Simulation summary

## FeCuCsF₆ (P1, no. 1)
r²SCAN+U shifted to the HSE06 gap results
refractive index at long wavelengths: 1.52
electronic permittivity: 2.31
refractive index at 589 nm: 1.53
birefringence at long wavelengths: 0.048
birefringence at 589 nm: 0.054
Abbe number: 44

## ZrKCsS₃ (C2/c, no. 15)
r²SCAN+rVV10 shifted to the HSE06 gap results
refractive index at long wavelengths: 2.10
electronic permittivity: 4.39
refractive index at 589 nm: 2.22
birefringence at long wavelengths: 0.152
birefringence at 589 nm: 0.214
Abbe number: 11

## Sr₂Cs₂SbP (P4mm, no. 99)
r²SCAN+rVV10 shifted to the HSE06 gap results
refractive index at long wavelengths: 2.42
electronic permittivity: 5.85
refractive index at 589 nm: 2.91
birefringence at long wavelengths: 0.040
birefringence at 589 nm: 0.023
onset of direct absorption at 1 per μm: 2.12 eV

## MgCuNa₂Br₅ (Cmc2₁, no. 36)
r²SCAN+rVV10 shifted to the HSE06 gap results
refractive index at long wavelengths: 1.82
electronic permittivity: 3.31
refractive index at 589 nm: 1.85
birefringence at long wavelengths: 0.004
birefringence at 589 nm: 0.006
Abbe number: 32

## C₉H₇NO₂ (P2₁, no. 4)
r²SCAN+rVV10 shifted to the HSE06 gap results
refractive index at long wavelengths: 1.82
electronic permittivity: 3.33
refractive index at 589 nm: 1.89
birefringence at long wavelengths: 0.423
birefringence at 589 nm: 0.480
Abbe number: 17

## LiTlPu2O8 (Cmmm)
r²SCAN shifted to the HSE06 gap results
refractive index at long wavelengths: 2.37
electronic permittivity: 5.62
refractive index at 589 nm: 2.75
birefringence at long wavelengths: 0.610
birefringence at 589 nm: 1.313
onset of direct absorption at 1 per μm: 2.47 eV

## C₁₂H₁₄CuN₄O₅ (C2, no. 5)
r²SCAN+rVV10 shifted to the HSE06 gap results
refractive index at long wavelengths: 1.74
electronic permittivity: 3.03
refractive index at 589 nm: 1.78
birefringence at long wavelengths: 0.242
birefringence at 589 nm: 0.260
Abbe number: 25

## NH₄N₅ (Pcca, no. 54)
r²SCAN+rVV10 shifted to the HSE06 gap results
refractive index at long wavelengths: 1.63
electronic permittivity: 2.66
refractive index at 589 nm: 1.65
birefringence at long wavelengths: 0.206
birefringence at 589 nm: 0.215
Abbe number: 56